Computed values

| crystal | symmetry | functional | enthalpy of formation [eV/atom] |
|---|---|---|---|
| Cs2Ag3CeF12 | C2, #5 | r2SCAN | -2.44 |
| C13H14ClNO7S | P-1, #2 | r2SCAN+rVV10 | -0.38 |
| Ba5Sr2MgZn2 | P4/mbm, #127 | r2SCAN | -0.08 |
| Ca3PuO6 | R-3, #148 | r2SCAN | -3.15 |
| BaPbSiS4 | P21/m, #11 | r2SCAN+rVV10 | -1.34 |
| Hf2Ti3Sn | Fmmm, #69 | r2SCAN | -0.17 |
| Sc2Co2Si2C | C2/m | r2SCAN | -0.66 |
| ZrTiRh | P4/nmm | r2SCAN | -0.59 |
| HfTi2MnCo8 | R3m | r2SCAN | -0.24 |
| Hf2TiNi4Ge4 | Immm, #71 | r2SCAN | -0.65 |
| C14H14AgClN4O4 | P-1, #2 | r2SCAN+rVV10 | -0.04 |
| W2Co5Ir | Amm2, #38 | r2SCAN | 0.01 |
| Mg6RhIr2 | P-3m1, #164 | r2SCAN | -0.37 |
| YMgPd2In4 | Amm2, #38 | r2SCAN | -0.59 |
| ZrNiPdAl | P63mc, #186 | r2SCAN | -0.72 |
| AgCu4F8 | C2/m | r2SCAN | -1.56 |
| Au5Sb3 | P4/mmm, #123 | r2SCAN | 0.05 |
| cristobalite-He II (HeSiO2) | - | r2SCAN | -2.25 |
| YFe4Sn6 | I-42m, #121 | r2SCAN | -0.02 |
| Sr13Ni2 | P-1, #2 | r2SCAN | 0.01 |
| KYSeS | R3m, #160 | r2SCAN+rVV10 | -2.13 |
| ordered Hf2.5Zr0.5Ru2 | P4/mmm, #123 | r2SCAN | -0.67 |
| CsSr2PaS5 | Immm, #71 | r2SCAN+rVV10 | -2.07 |
| Ni9S8 | Fm-3m | r2SCAN | -0.44 |
| Ni4GaGe3 | Pmc21, #26 | r2SCAN | -0.28 |
| YV6Sn4Ge2 | P6/mmm, #191 | r2SCAN | -0.37 |
| Ba8AuGa2 | C2/m, #12 | r2SCAN | -0.32 |
| Gd4U2O11 | C2, #5 | r2SCAN+U | -3.72 |
| Ba3In3Al2 | Cmcm, #63 | r2SCAN | -0.48 |
| Hf6Sn2Si | P-62m | r2SCAN | -0.55 |
| Tl3U3TiS8 | R-3m | r2SCAN+rVV10 | -1.37 |
| BaPuF6 | Fm-3m, #225 | r2SCAN | -3.92 |